Computed values

GGA-PBEsol run on MgZn3S4 (space group P3m1), [0001] axis strained uniaxially by -2.4% finished: strain energy = 3.979 meV per atom, uniaxial stress (tension positive) = -2.543 GPa
WC run on Ba4CdO5 (space group I4/mmm) finished: calculated lowest direct band-gap energy E_dir = 1.863 eV
PET-MAD-S 1.6 (machine-learned potential) run on HfNbC2 (space group P4/mmm) finished: lowest ω_opt(Γ) (< 0 if imaginary) = 161.1 cm-1
PBE+U run on K2CrF5 (space group C2/m) finished: net magnetization = 0.00 μB/atom
GGA-PBEsol run on Pd3AuCu4 (space group Pmm2), [001] axis strained uniaxially by -1% (remark: doubtful) finished: uniaxial stress (tension positive) = -1.638 GPa
LDA+U run on TaTiV2O8 (space group Cm) finished: net magnetization = 0.25 μB/atom
r2SCAN meta-GGA run on YIr2 (space group Fd-3m), lattice fixed to that of YAl2 (remark: without LO-TO splitting) finished: ω_max(Γ) = 150 cm-1
GGA-PBEsol run on MoReSe4, ultrathin sheet, biaxially strained in plane by +1.5% finished: density of states within about 0.2 eV of the Fermi energy = 0.478 states/eV per atom, strain energy = 4.747 meV per atom, mean in-plane 2D stress (positive = tensile) = 1.574 N/m
GGA-PBE run on Cd3InPAs2 (space group P-6m2) finished: D_calc = 5.808 g/cm3, nearest-neighbor distance averaged over all atoms = 2.693 Å, a = 4.304 Å, c = 11.28 Å, average first-shell bond length around the Cd site = 2.673 Å
HSE06@PBE run on InLiH2F2 (space group R3m), at a pressure of 2 GPa finished: calculated lowest direct band-gap energy E_dir = 4.136 eV
HSE06@PBE run on KLaHf2O6 (space group I-42m), [001] axis strained uniaxially by +1.5% finished: calculated energy gap = 6.08 eV
GGA-PBEsol run on Sc2SnO5 (space group Cmcm) finished: directional harmonic mean hole mass ⟨1/mh*⟩⁻¹ = 1.574 m₀
PBE+D3(BJ) run on Hg2PI (space group R3m), [11-20] axis strained uniaxially by +1.2% finished: strain energy = 0.348 meV per atom, uniaxial stress (tension positive) = 0.378 GPa
PET-OMat-S (machine-learned potential) run on PdAuBi8 (space group C222), [010] axis strained uniaxially by -0.75% finished: strain energy = 0.233 meV per atom, uniaxial stress (tension positive) = -0.356 GPa
PBE0@PBE run on hexagonal RbMgF3 finished: calculated energy gap = 10.06 eV
GGA-PBE run on TiMoSi2 (space group Pmc21), +1.5% equibiaxial strain in (100) finished: d_max from Ti to its first coordination shell = 2.678 Å, strain along the (100) plane normal = -1.902 %